Ba2SrIn (space group P4/mmm); GGA-PBEsol; direction-averaged resistivity scaling figure of merit (ρ0λ) 34.28 10⁻¹⁶ Ω m²; ab-plane ρ × λ 28.07 10⁻¹⁶ Ω m²; ρ × λ parallel to the c axis 61.51 10⁻¹⁶ Ω m²; polycrystalline Poisson's ratio ν (Hill average) 0.231; polycrystalline longitudinal sound velocity 2.521 km s⁻¹; transverse acoustic velocity vT in polycrystalline form 1.492 km s⁻¹
Ag₂AuIn (space group I-4m2); GGA-PBEsol; direction-averaged resistivity scaling figure of merit (ρ0λ) 8.736 10⁻¹⁶ Ω m²; ab-plane ρ × λ 9.229 10⁻¹⁶ Ω m²; ρ × λ parallel to the c axis 7.893 10⁻¹⁶ Ω m²; polycrystalline Poisson's ratio ν (Hill average) 0.398; polycrystalline longitudinal sound velocity 3.489 km s⁻¹; transverse acoustic velocity vT in polycrystalline form 1.435 km s⁻¹
PtRh₂Ru (space group P4/mmm); GGA-PBEsol; direction-averaged resistivity scaling figure of merit (ρ0λ) 4.955 10⁻¹⁶ Ω m²; ab-plane ρ × λ 4.304 10⁻¹⁶ Ω m²; ρ × λ parallel to the c axis 7.104 10⁻¹⁶ Ω m²; polycrystalline Poisson's ratio ν (Hill average) 0.266; polycrystalline longitudinal sound velocity 5.938 km s⁻¹; transverse acoustic velocity vT in polycrystalline form 3.352 km s⁻¹
NiSiV (space group P6₃/mmc); GGA-PBEsol; direction-averaged resistivity scaling figure of merit (ρ0λ) 12.16 10⁻¹⁶ Ω m²; ab-plane ρ × λ 12.48 10⁻¹⁶ Ω m²; ρ × λ parallel to the c axis 11.55 10⁻¹⁶ Ω m²; polycrystalline Poisson's ratio ν (Hill average) 0.308; polycrystalline longitudinal sound velocity 7.313 km s⁻¹; transverse acoustic velocity vT in polycrystalline form 3.851 km s⁻¹
CuPt₂Sc (space group I4/mmm); GGA-PBEsol; direction-averaged resistivity scaling figure of merit (ρ0λ) 12.97 10⁻¹⁶ Ω m²; ab-plane ρ × λ 14.23 10⁻¹⁶ Ω m²; ρ × λ parallel to the c axis 11.01 10⁻¹⁶ Ω m²; polycrystalline Poisson's ratio ν (Hill average) 0.322; polycrystalline longitudinal sound velocity 4.580 km s⁻¹; transverse acoustic velocity vT in polycrystalline form 2.347 km s⁻¹
CaCu₂In (space group P4/mmm); GGA-PBEsol; direction-averaged resistivity scaling figure of merit (ρ0λ) 9.208 10⁻¹⁶ Ω m²; ab-plane ρ × λ 12.23 10⁻¹⁶ Ω m²; ρ × λ parallel to the c axis 6.163 10⁻¹⁶ Ω m²; polycrystalline Poisson's ratio ν (Hill average) 0.315; polycrystalline longitudinal sound velocity 4.005 km s⁻¹; transverse acoustic velocity vT in polycrystalline form 2.081 km s⁻¹
AuPdSb₂ (space group P-3m1); GGA-PBEsol; direction-averaged resistivity scaling figure of merit (ρ0λ) 11.69 10⁻¹⁶ Ω m²; ab-plane ρ × λ 10.90 10⁻¹⁶ Ω m²; ρ × λ parallel to the c axis 13.66 10⁻¹⁶ Ω m²; polycrystalline Poisson's ratio ν (Hill average) 0.410; polycrystalline longitudinal sound velocity 3.585 km s⁻¹; transverse acoustic velocity vT in polycrystalline form 1.400 km s⁻¹
Ti2NiAu (space group P4mm); GGA-PBEsol; direction-averaged resistivity scaling figure of merit (ρ0λ) 12.63 10⁻¹⁶ Ω m²; ab-plane ρ × λ 10.72 10⁻¹⁶ Ω m²; ρ × λ parallel to the c axis 19.64 10⁻¹⁶ Ω m²; polycrystalline Poisson's ratio ν (Hill average) 0.321; polycrystalline longitudinal sound velocity 5.023 km s⁻¹; transverse acoustic velocity vT in polycrystalline form 2.580 km s⁻¹